Calculated properties

K3FeCl5 (I422) was studied in r2SCAN+U+rVV10, where its net magnetization equals 0.00 μ_B/atom.

Ga₅Cu (Cmmm, #65) was studied in DFT (r2SCAN), where its Cu 3d projected DOS at the Fermi level (states/eV per Cu atom) equals 0.11, its Ga 4s projected DOS at the Fermi level (states/eV per Ga atom) equals 0.11 and its Ga 4p projected DOS at the Fermi level (states/eV per Ga atom) equals 0.29.

Within r2SCAN+U, PuMg₂Rb₃Cl₉ (P3̄m1, #164) is found to have an atomic volume of 28.3 Å^3/atom.

Au₄Ag₄Cu (I4/mmm, #139) was studied in DFT (r2SCAN), where its reflectance at 450 nm equals 49 %, its reflectance at 550 nm equals 75 %, its reflectance at 633 nm equals 91 % and its reflectance at 650 nm equals 92 %.

Mo₂PmCsO₈ (P3̄m1, #164) was studied in r2SCAN shifted to the HSE06 gap, where its real part of the refractive index at 589 nm with the electric field perpendicular to c equals 1.78 and its n (E ∥ c, λ = 589 nm) equals 1.81.

Y12Co6Pd (Im-3) was studied in DFT (r2SCAN), where its stiffness matrix element C11 equals 69.9 GPa, its stiffness matrix element C12 equals 43.4 GPa and its stiffness matrix element C44 equals 25.8 GPa.

Within r2SCAN+rVV10 shifted to the HSE06 gap, PaCeBa₂S₆ (P2₁/c, #14) is found to have a static refractive index n(0) of 2.16, a clamped-ion dielectric permittivity ε(∞) of 4.65, a refractive index at a wavelength of 589 nm of 2.22, a long-wavelength birefringence of 0.012, a birefringence at a wavelength of 589 nm of 0.013 and an Abbe number of 23.

Ca6In5 (Immm) was studied in DFT (r2SCAN), where its atomic volume equals 30.5 Å^3/atom.

C24H32N4O6 (P-1) was studied in hybrid DFT (HSE06), where its theoretical minimum vertical gap between the valence and conduction bands equals 4.35 eV and its theoretical E_g (with SOC) equals 4.33 eV.

Au₄Ca₃Ba₂ (P2₁/c, #14) was studied in DFT (r2SCAN), where its average Bader charge of Ba equals 1.18 e, its average Bader charge of Ca equals 1.35 e and its average Bader charge of Au equals -1.60 e.

Within DFT (r2SCAN), BiPd₅Mn (P4/mmm, #123) is found to have a Mn magnetic moment of 4.23 μB.

Within DFT (r2SCAN), CuRu₂P₄O₁₄ (P1̄, #2) is found to have a n(Cu 3d) per atom summed over filled states of 9.7, a band center ε_3d − E_F of occupied Cu states of -1.02 eV, a n(Ru 4d) per atom summed over filled states of 6.0, a band center ε_4d − E_F of occupied Ru states of -3.04 eV, a n(P 3p) per atom summed over filled states of 1.0 and a band center ε_3p − E_F of occupied P states of -7.40 eV.

Ga₃ZnAg (Cmcm, #63) was studied in DFT (r2SCAN), where its formation enthalpy equals 0.08 eV atom⁻¹.

RuGe (Pnma) was studied in DFT (r2SCAN), where its ruthenium electric field gradient (V_zz) equals 5.78 ×10²¹ V/m², its η of the EFG at Ru equals 0.49, its unsigned quadrupole coupling constant (QCC) of Ru equals 64.3 MHz, its Ru NQR frequency ν_NQR (highest line) equals 18.5 MHz, its germanium electric field gradient (V_zz) equals -9.50 ×10²¹ V/m² and its η of the EFG at Ge equals 0.73.

Within DFT (r2SCAN), Sc₄AuSe₂S (P2/m, #10) is found to have a bulk resistivity times mean free path along the axis where the product is largest of 28.1 ×10⁻¹⁶ Ω m².

Within DFT (r2SCAN), CaSr₂SbO₆ (P2₁/c, #14) is found to have an atomic volume of 14.3 Å^3/atom.

Within DFT (r2SCAN), GaMnV₆ (Pm3̄, #200) is found to have a vanadium electric field gradient (V_zz) of 3.77 ×10²¹ V/m², a η of the EFG at V of 0.98, an unsigned quadrupole coupling constant (QCC) of V of 4.74 MHz, a V NQR frequency ν_NQR (highest line) of 0.911 MHz, a manganese electric field gradient (V_zz) of 0.00 ×10²¹ V/m² and a gallium electric field gradient (V_zz) of 0.00 ×10²¹ V/m².

OsCuBaO₅ (C2/c, #15) was studied in r2SCAN+U, where its theoretical bandgap equals 0.00 eV.

V₃RbFr₂F₁₂ (R3̄, #148) was studied in r2SCAN+U, where its theoretical minimum vertical gap between the valence and conduction bands equals 1.79 eV and its theoretical E_g (with SOC) equals 1.78 eV.

Within DFT (r2SCAN), NbRuGe (Pnma) is found to have a real part of the dielectric constant at a wavelength of 633 nm of 7.0 and an absorptive part ε_2 of the complex permittivity for 633 nm light of 27.

Within DFT (r2SCAN), calcium titanium oxide (R3̄c, #167) is found to have a VB1–VB2 splitting of 0.10 eV.

ScB₃H₁₂ (Fm3̄c, #226) was studied in r2SCAN shifted to the HSE06 gap, where its direct optical absorption onset E_onset at 10 μm⁻¹ equals 5.10 eV, its direct contribution to the absorption coefficient at 589 nm equals 0.00 per μm and its ideal solar cell efficiency for a 0.5 μm thick absorber with direct absorption only equals 0.0 %.

V₂BaK₄S₈ (Ibam, #72) was studied in r2SCAN+rVV10, where its stiffness matrix element C44 equals 10.8 GPa, its stiffness matrix element C55 equals 13.2 GPa and its stiffness matrix element C66 equals 10.3 GPa.

Within DFT (r2SCAN), LaBa₈ (I4/mmm, #139) is found to have a plasma frequency of 1.86 eV, a r.m.s. Fermi speed of 3.14 ×10⁵ m/s, a ρ·λ of 47.3 ×10⁻¹⁶ Ω m², a smallest intraband plasma frequency of 1.83 eV, a largest intraband plasma frequency of 1.92 eV and a ρλ along the most favorable axis of 43.8 ×10⁻¹⁶ Ω m².

Within DFT (r2SCAN), Zn₂Pd₂LaCa (P3̄m1, #164) is found to have a volume-normalised absorption cross-section of a small spherical particle in water over 400–700 nm of 26 μm²/μm³ and a volume-normalised absorption cross-section of a small spherical particle in water over 700–1350 nm of 5.5 μm²/μm³.

Within r2SCAN+rVV10, PuULiS₄ (Imma, #74) is found to have an atomic volume of 26.0 Å^3/atom.

C₆H₂O₂F₄ (P2₁/c, #14) was studied in r2SCAN+rVV10, where its hydrogen electric field gradient (V_zz) equals 3.23 ×10²¹ V/m², its η of the EFG at H equals 0.18, its unsigned quadrupole coupling constant (QCC) of H equals 0.223 MHz, its H NQR frequency ν_NQR (highest line) equals 0.178 MHz, its oxygen electric field gradient (V_zz) equals 15.8 ×10²¹ V/m² and its η of the EFG at O equals 0.89.

Pa₂BaF₁₁ (Ibam, #72) was studied in DFT (r2SCAN), where its plasma frequency equals 0.13 eV, its r.m.s. Fermi speed equals 0.17 ×10⁵ m/s, its ρ·λ equals 486 ×10⁻¹⁶ Ω m², its smallest intraband plasma frequency equals 0.05 eV, its largest intraband plasma frequency equals 0.18 eV and its ρλ along the most favorable axis equals 284 ×10⁻¹⁶ Ω m².

In₇Pt₂La (I4/mmm, #139) was studied in DFT (r2SCAN), where its n(La 5d) per atom summed over filled states equals 2.6, its band center ε_5d − E_F of occupied La states equals -2.32 eV, its n(La 4f) per atom summed over filled states equals 0.1, its band center ε_4f − E_F of occupied La states equals -1.34 eV, its n(Pt 5d) per atom summed over filled states equals 9.0 and its band center ε_5d − E_F of occupied Pt states equals -3.48 eV.

In2(SO4)3·5H2O (P-1) was studied in r2SCAN+rVV10, where its average Bader volume per In atom equals 11.4 Å³, its average Bader volume per H atom equals 1.5 Å³, its average Bader volume per S atom equals 3.5 Å³ and its average Bader volume per O atom equals 16.4 Å³.

Within DFT (r2SCAN), Zn₁₇Nd₂ (R3̄m, #166) is found to have a formation enthalpy of -0.30 eV atom⁻¹.

AuAgF (P3m1, #156) was studied in DFT (r2SCAN), where its ε_2 at 3 eV excluding the intraband (Drude) term equals 6.8 and its ε_2 at 5 eV excluding the intraband (Drude) term equals 3.6.